First-principles data

dried amorphous SiO2, with strained, exposed Si and 1.4 free OH per nm², surface Si atom (bonded to 3 O, and to O of the adsorbate; 1.5 Å below the adsorbate-free surface's top heavy atom) beside reacted HCOOH (split into CHO2 (on Si) and H (on O)), coverage 0.69 per nm²
functional: r2SCAN+rVV10
remark: one small patch, and a learned potential made the glass; the surface is metastable, as it has a lower form; other products may be lower
smallest bonded Si–O distance: 1.61 Å
d_max(Si–O): 1.62 Å
silicon–oxygen bond distance to the adsorbate: 1.68 Å